| Compound | Case | Method | Remark | Result |
|---|---|---|---|---|
| hydrogen interstitial near the interface between orthorhombic Hf$_{0.5}$Zr$_{0.5}$O$_{2}$(100) and amorphous SiO$_{2}$ | 2.3 Å inside o-Hf$_{0.5}$Zr$_{0.5}$O$_{2}$ from interface #1, 1 O neighbours at charge +1, 1 Si neighbours at charge -1 | r²SCAN | one site in one model; a metastable level in HSE06; the H stays a proton, with its electrons on the stack's own atoms; its depth differs with its charge; the same calculation in HSE06 missed its lab check | ε(0/-1) above the valence band of orthorhombic-phase Hf$_{0.5}$Zr$_{0.5}$O$_{2}$ 0.82 eV |
| O vacancy near the o-Hf$_{0.5}$Zr$_{0.5}$O$_{2}$(100)/a-Al$_{2}$O$_{3}$ interface | distance to interface 2 = 5.1 Å, in a-Al$_{2}$O$_{3}$, Al coordination number 3 | TASK | one site in one model; a metastable level in HSE06; a lower structure may be missing; the same calculation in HSE06 missed its lab check | ε(+2/+1) above the valence band of orthorhombic-phase Hf$_{0.5}$Zr$_{0.5}$O$_{2}$ 2.64 eV |